Al2Au2MgSc [P-3m1]
functional: DFT (r2SCAN)
Sc 3d orbital occupancy per atom: 2.0
band center ε_3d − EF of occupied Sc states: -2.13 eV
Au 5d orbital occupancy per atom: 9.6
band center ε_5d − EF of occupied Au states: -5.60 eV
Al 3p orbital occupancy per atom: 2.8
band center ε_3p − EF of occupied Al states: -3.24 eV

BiGa3Au4Ba2 [P-4m2]
functional: DFT (r2SCAN)
width of the hyperbolic frequency range: 0.00 eV
mean interband ε″ (800–2500 nm): 43

Li4BH10N3 [I213]
functional: hybrid DFT (HSE06)
calculated Eg^dir: 5.30 eV
calculated band gap with SOC: 5.23 eV

C11H10BrF3N2O3S [P-1]
functional: r2SCAN+rVV10
electron DOS effective mass: 6.3 m_0
conduction band effective density of states Nc at 300 K: 4e+20 per cm³
E_CB2 − E_CB1: 0.04 eV
density of states effective mass of holes: 25 m_0
VB effective density of states at 300 K: 3.1e+21 per cm³
splitting of the top two valence bands: 0.01 eV

NiZrSi [P21/m]
functional: DFT (r2SCAN)
Zr 4d orbital occupancy per atom: 3.2
band center ε_4d − EF of occupied Zr states: -2.68 eV
Ni 3d orbital occupancy per atom: 8.8
band center ε_3d − EF of occupied Ni states: -2.40 eV
Si 3p orbital occupancy per atom: 3.1
band center ε_3p − EF of occupied Si states: -3.52 eV

Pt2NiCr [P4/mmm]
functional: DFT (r2SCAN)
fractional change in magnetic moment per fractional change in volume: 0.89
bulk modulus: 219 GPa

SrCuO2(O2) [P-1]
functional: DFT (r2SCAN)
magnitude of CQ(Cu): 54.6 MHz
frequency of the uppermost Cu NQR line: 29.3 MHz

C10H16B2Cl6P2 [Cmc21]
functional: hybrid DFT (HSE06)
calculated E_gap: 5.2 eV

PaTl2LiS4 [P2/m]
functional: r2SCAN+rVV10
C11: 60.1 GPa
C12: 22.5 GPa
C13: 28.9 GPa
C22: 82.9 GPa
C23: 33.2 GPa
C33: 89.1 GPa

TiNb3 [P4/mmm]
functional: DFT (r2SCAN)
intraband plasma frequency: 6.07 eV
rms Fermi velocity ⟨v_F²⟩^(1/2): 4.45 ×10⁵ m/s
figure of merit ρ0λ: 6.47 ×10⁻¹⁶ Ω m²
min. plasma freq.: 5.64 eV
highest plasma frequency ωp in any direction: 6.86 eV
ρ × λ (best axis): 4.91 ×10⁻¹⁶ Ω m²

MnLaN2 [Pmmn]
functional: DFT (r2SCAN)
largest sphere-integrated spin magnetic moment: 2.93 μ_B

Cu3BiSe4 [Pmn21]
functional: DFT (r2SCAN)
DOS at the Fermi level (SOC included): 0.73 per eV per atom

AmRbFr2F6 [R-3m]
functional: DFT (r2SCAN)
francium electric field gradient (Vzz): 1.81 ×10²¹ V/m²
Fr quadrupolar asymmetry parameter ηQ: 0.00
rubidium electric field gradient (Vzz): -3.32 ×10²¹ V/m²
Rb quadrupolar asymmetry parameter ηQ: 0.00
magnitude of CQ(Rb): 10.7 MHz
frequency of the uppermost Rb NQR line: 5.37 MHz

CrBaF5 [P212121]
functional: r2SCAN+U
mean Ba Bader volume: 23.1 Å^3
mean Cr Bader volume: 7.4 Å^3
mean F Bader volume: 13.4 Å^3

PtRh6Fe5 [Cmmm]
functional: DFT (r2SCAN)
μ_Pt: 0.30 μ_B

AmNaP2S6 [P-1]
functional: DFT (r2SCAN)
VB effective density of states at 300 K: 9.9e+19 per cm³
spacing between the uppermost valence band and the next one of like spin: 0.04 eV
absolute VBM↑–VBM↓ separation: 0.30 eV